[r²SCAN] tetragonal Sc2Zr3Ge4 (P41212), (101)-oriented surface: electron work function = 4.4 eV
[r²SCAN] tetragonal ordered Mg0.8Cd0.2Ag (P4/mmm), (001)-oriented surface: electron work function = 4.0 eV
[r²SCAN] IrB3 (P63/mmc), (10-12) surface: electron work function = 4.8 eV
[r²SCAN] rhombohedral Ca2Al3Si (R-3m), (0001)-oriented surface: electron work function = 2.8 eV
[r²SCAN] V-phase Ti4Ni4Si7, (411)-oriented surface, ISPIN = 1: electron work function = 4.7 eV
[r²SCAN] orthorhombic BiMoO4 (Cmcm), (111)-oriented surface: electron work function = 4.9 eV
[r²SCAN] beta-Nb2N (P-31m), (11-21) surface: electron work function = 4.1 eV
[r²SCAN] tetragonal Tb2Pd5Ge2 (P4/mmm), (113)-oriented surface: electron work function = 4.2 eV